With SevenNet-l3i5 (machine-learned potential), we obtain for MgSnSi2O7 (C2) a lowest optical phonon at the zone centre (negative if imaginary) of 90.35 cm⁻¹.

With SevenNet-l3i5 (machine-learned potential), we obtain for Pb2ZrSnO6 (lead zirconium tin oxide) (P4/mmm) a lowest optical phonon at the zone centre (negative if imaginary) of -117.5 cm⁻¹.

With PET-OMAD-S (machine-learned potential), we obtain for MoSiAs (P4/nmm) a lowest optical phonon at the zone centre (negative if imaginary) of 122.0 cm⁻¹.

Calculations on chromatite (CaCrO4) (+1.5% biaxial strain in the (001) plane, other dimensions held) with GGA-PBE yield a lowest optical phonon at the zone centre (negative if imaginary) of 88.43 cm⁻¹, a mean electronic relative permittivity of 3.473, a long-wavelength refractive index (mean over directions) of 1.864 and a birefringence (extraordinary less ordinary index) of 0.123.

Calculations on the Pt-Al compound PtAl2 (P4/mmm) with r2SCAN meta-GGA yield a lowest optical phonon at the zone centre (negative if imaginary) of 144.0 cm⁻¹.

With PET-OMat-S (machine-learned potential), we obtain for the Hg-Au-Bi compound Hg2AuBi (F-43m) a lowest optical phonon at the zone centre (negative if imaginary) of 32.83 cm⁻¹.

With GGA-PBE, we obtain for InAlAsN (Pmm2) a lowest optical phonon at the zone centre (negative if imaginary) of 108.9 cm⁻¹.

Calculations on ordered Cs0.75Li0.25Ge (Pnma) with PET-OMat-S+D3(BJ) (machine-learned potential) yield a lowest optical phonon at the zone centre (negative if imaginary) of 13.23 cm⁻¹.

Calculations on a 2D form of GeS (+2.4% uniaxial strain in its plane, at right angles to a shortest lattice vector, other dimensions held) with DFT-LDA yield a lowest optical phonon at the zone centre (negative if imaginary) of 81.06 cm⁻¹.

Calculations on wurtzite AlAs with revPBE yield a lowest optical phonon at the zone centre (negative if imaginary) of 74.01 cm⁻¹.

Calculations on ordered Ge0.5Sn0.5ZrO4 (Amm2) with MACE-MPA-0 (machine-learned potential) yield a lowest optical phonon at the zone centre (negative if imaginary) of 51.68 cm⁻¹.

With MACE-MPA-0+D3(BJ) (machine-learned potential), we obtain for ScPb2TaO6 (scandium lead tantalum oxide) (P4/mmm) a lowest optical phonon at the zone centre (negative if imaginary) of -128.8 cm⁻¹.

Calculations on RuIr (P-6m2) (-3.6% biaxial strain in the (0001) plane) with GGA-PBE yield a lowest optical phonon at the zone centre (negative if imaginary) of 155.9 cm⁻¹.

With MACE-MPA-0 (machine-learned potential), we obtain for Pb2HfTiO6 (P4mm) a lowest optical phonon at the zone centre (negative if imaginary) of -92.92 cm⁻¹.

Calculations on a 2D form of MoSe2 (molybdenum selenide) with PET-MAD-S 1.6+D3(BJ) (machine-learned potential) yield a lowest optical phonon at the zone centre (negative if imaginary) of 159.7 cm⁻¹.

Calculations on the Ag-In compound AgIn (P-6m2) (+4.5% biaxial strain in the (0001) plane, other dimensions held) with GGA-PBEsol yield a lowest optical phonon at the zone centre (negative if imaginary) of 65.69 cm⁻¹.